Simulation summary

rock-salt MgO, Gd at the Mg position, defects of charge +1 at 1×10²⁰ cm⁻³, 300 K, single-mode relaxation time approximation, no scattering by free electrons or holes by r2SCAN + T-matrix and Boltzmann transport (remark: this method missed its lab check on dopants that give free carriers; the defect's scattering is probably a little low) => frequency below which phonons carry 50% of the heat 6.6 THz, MFP below which phonons contribute 50% of the lattice thermal conductivity 21 nm
C (Fd-3m), Ga on C's site, charge -1, no free-carrier scattering, 1e20 defects/cm³, 300 K, relaxation-time approximation by PBEsol (partly with r2SCAN force constants) + T-matrix and Boltzmann transport (remark: the same calculation in r2SCAN missed its lab check on dopants that give free carriers) => frequency below which phonons carry 50% of the heat 7.1 THz, MFP below which phonons contribute 50% of the lattice thermal conductivity 200 nm
4H-SiC (P63mc), In at the C position, 4H polytype, C(h) site, q = -1, no phonon-carrier scattering, defect concentration 1×10²⁰ cm⁻³, T = 300 K, RTA by PBEsol (partly with r2SCAN force constants) + T-matrix and Boltzmann transport (remark: the same calculation in r2SCAN missed its lab check on dopants that give free carriers; the defect's scattering is probably a little low; from a small supercell, whose images affect the defect strongly) => frequency below which phonons carry 50% of the heat 3.2 THz, MFP below which phonons contribute 50% of the lattice thermal conductivity 290 nm
diamond-cubic Ge, Te substitutional, defects of charge +2 at 1×10²⁰ cm⁻³, 300 K, single-mode relaxation time approximation, no scattering by free electrons or holes by HSE06 (partly with r2SCAN force constants) + T-matrix and Boltzmann transport (remark: the same calculation in r2SCAN missed its lab check on dopants that give free carriers; from a small supercell, whose images affect the defect strongly) => frequency below which phonons carry 50% of the heat 1.1 THz, MFP below which phonons contribute 50% of the lattice thermal conductivity 780 nm